Calculations on TiHfS6 in No. 6 with r²SCAN and r²SCAN+rVV10 yield a n_z of 2.415, a n (E ∥ a) of 2.915 and a refractive index for light polarized along the b axis of 3.177.